First-principles data

| Crystal | Space group | Functional | Result |
|---|---|---|---|
| tetragonal Rb2AuI5 | I4mm | r2SCAN+rVV10 | distance to the next valence band 0.19 eV |
| HT-LiCoO2 | - | r2SCAN+U | field gradient Vzz (Li) 0.024 ×10²¹ V/m²; field gradient's asymmetry (Li) 0.00; quadrupole coupling size (Li) 0.023 MHz; highest NQR line (Li) 0.011 MHz; field gradient Vzz (Co) 0.043 ×10²¹ V/m²; field gradient's asymmetry (Co) 0.00 |
| monoclinic Ca2RhIrO6 | C2/m | r2SCAN | mean spins with what they induce (Rh) 0.65 μB; mean spins with what they induce (Ir) 1.34 μB |
| orthorhombic Li2Te2O5 | - | r2SCAN | electron density of states mass 4.1 m_e; effective density of conduction states at 300 K 2.1e+20 per cm³; distance to the next conduction band 0.00 eV; hole mass 4.6 m_e; hole density of states mass 4.7 m_e; effective density of valence states at 300 K 2.6e+20 per cm³ |